monoclinic Sr2Ge3O8 in C2/m, no. 12
functional: B3LYP
theoretical band gap E_g: 4.95 eV

monoclinic CrCuSrS3 in P21/m, no. 11, spins 90° spiral
functional: HSE
theoretical band gap E_g: 1.71 eV

Al5N3PSb in R3m
functional: HSE
theoretical band gap E_g: 0.00 eV

tetragonal TiGeO4 in I-4, no. 82, +0.75% biaxial strain in the (001) plane
functional: DD-RSH-CAM
theoretical band gap E_g: 9.42 eV

monoclinic NiC2N2SeS in Cm, no. 8, spins up-up-down
functional: HSE
theoretical band gap E_g: 2.76 eV

Cu3AsTe4 in Pmn21, +1.5% biaxial strain in the (001) plane
functional: GGA-PBEsol
theoretical band gap E_g: 0.00 eV

monoclinic ordered NiSe1.5S0.5 in C2/m, no. 12, C2/m order with 42% unlike pairs
functional: LDA
theoretical band gap E_g: 0.00 eV

orthorhombic PbGe2Si5 in Pmm2, no. 25, +2.4% uniaxial strain along [001], other dimensions held
functional: GFN1-xTB (tight binding)
theoretical band gap E_g: 0.00 eV

cubic SnTiBa2O6 in Fm-3m, no. 225
functional: r2SCAN0
theoretical band gap E_g: 5.66 eV

orthorhombic Ge3Se2S in Amm2, no. 38
functional: rev-vdW-DF2
theoretical band gap E_g: 0.00 eV

rhombohedral KRbCl2F12 in R-3, no. 148, +2% biaxial strain in the (11-20) plane
functional: HSE
theoretical band gap E_g: 4.65 eV

cubic IrMoTaSc in F-43m, no. 216, on the lattice of TiTaMoIr
functional: HSE
theoretical band gap E_g: 0.00 eV

tetragonal SnNb7 in I4/mmm, no. 139, -1.2% biaxial strain in the (110) plane
functional: HSE
theoretical band gap E_g: 0.00 eV

Ag2Cd2InGa in Pm
functional: HSE
remark: doubtful: it relaxed to a cell whose proportions differ from the given one's by over 8%
theoretical band gap E_g: 0.00 eV

LuWO4 in C2/c
functional: r²SCAN
theoretical band gap E_g: 0.00 eV

rock-salt indium antimonide, at 1 GPa
functional: vdW-DF-C09
theoretical band gap E_g: 0.00 eV
lab value: InSb (zincblende, F-43m) at ambient pressure: band gap = 0.17 eV (300 K)